Sr on Al's site in wurtzite AlN in P63mc (charge 0, spin 1/2, about Cs symmetry, nucleus: Al with 4 N at 1.87 to 1.90 Å, 3.19 Å from the atom with the most spin) was studied in DD-PBE0 on HSE06 geometries, where its quadrupole coupling eQVzz/h of ²⁷Al equals 2.17 MHz and its net spin on the atom (in its Voronoi cell) equals -0.001 electrons. Within ωB97M-V/C-PCM//B3LYP-D4, the reaction of H<sub>3</sub>O⁺(aq) with the MoO<sub>3</sub> model cluster MoO<sub>2</sub>(OH)-OMoO<sub>2</sub>OH that hydrolyzes the Mo–O bond (hydrolysis in 1 M etchant with 2 extra explicit solvent waters) (remark: this method missed its lab check; the metal has fewer neighbors than in many solids, so may react far more easily than its film; the metal may hold too few waters; ωB97M-V's barriers on metals are below measured ones; forms with a further bridge, which can be much lower, were left out) is found to have a Gibbs energy barrier at 25 °C (largest rise from the reactants or any minimum reached first) of 33.1 kJ/mol and a log10 of the Eyring rate per bond in s⁻¹ (25 °C, 1 mol/L of etchant) of 7.0. MoCl5 adsorbed on bare bixbyite In2O3(111) (coverage 0.56 per nm², intact) was studied in r2SCAN+rVV10 (remark: partly dissociated, with a bond stretched by over 18%; at best metastable, as a reacted form is lower in r2SCAN+rVV10; a bond of the surface opens), where its shortest bond from adsorbate Cl to surface In equals 2.56 Å, its shortest bond from adsorbate Mo to surface O equals 1.80 Å and its largest change in Mo-Cl bond length on adsorption equals 0.435 Å. The etch step Br2(g) → Br (on a further Ge) + Br (on a further Ge), with the surface's Ge-Ge and Ge-Ge parted, and Ge-H formed (the first reaction of Br2 near the Ge-Ge back bond of (*Ge)GeBr3) on Ge(111), with one H on each top Ge atom (1.25 nm² cell) was studied in rev-vdW-DF2//r2SCAN+rVV10 (remark: not checked against measurements), where its adsorption energy before reaction (negative if bound) equals -0.48 eV and its reaction energy (from the separated reactants to the product) equals -0.47 eV. Within DD-r2SCAN, the sulfur-sodium pair (S<sub>O</sub>–Na<sub>Zn</sub>) in ZnO (most stable configuration of each charge state) (remark: the pair may not be bound; not checked against measurements) is found to have a relaxation volume (charge -1, Fermi level at the valence band top) of 14.9 Å³, a relaxation volume (charge -1, Fermi level at the conduction band bottom) of 12.4 Å³, a slope of the formation energy with tensile biaxial strain in the (001) plane (charge -1, Fermi level at the valence band top) of -174 meV/% and a slope of the formation energy with tensile strain under uniaxial stress along [100] (charge -1, Fermi level at the valence band top) of -48 meV/%. The titanium-beryllium pair (Ti<sub>Si</sub>–Be<sub>Si</sub>) in 4H-SiC in No. 186 (4H polytype, charge 0, spin 1, on the hexagonal site of Si and the quasi-cubic site of Si, about Cs symmetry, nucleus: Ti with 4 C at 1.99 to 2.06 Å, part of the defect, 4.33 Å from the atom with the most spin) was studied in hybrid DFT (HSE06) (remark: not checked against measurements), where its quadrupole coupling eQVzz/h of ⁴⁷Ti equals 14.8 MHz and its field-gradient asymmetry η equals 0.62. Within DFT (r2SCAN), cleavage along the (110) plane of tetragonal TiAl in No. 123 (L1_0 phase, Al/Ti terminations, interlayer spacing of 1.41 Å at the cleavage plane) (remark: r2SCAN probably overstates the clean faces' magnetism) is found to have a rigid separation energy (at a rigid opening of 1.05 Å) of 1.914 J/m², a rigid separation energy (at a rigid opening of 1.4 Å) of 2.614 J/m², a rigid separation energy (at a rigid opening of 1.9 Å) of 3.343 J/m², a rigid separation energy (at a rigid opening of 2.6 Å) of 3.882 J/m², a rigid separation energy (at a rigid opening of 3.6 Å) of 4.138 J/m² and a rigid separation energy (rigidly separated, far apart) of 4.222 J/m². Within ωB97M-V//r2SCAN+rVV10, RuCp2 adsorbed on bare tetragonal SrTiO3(001), TiO2-ended (associative (non-dissociative) adsorption at 0.83 nm⁻²) (remark: not checked against measurements; the real surface's reconstruction is left out) is found to have an adsorption energy (negative if bound) of -1.02 eV.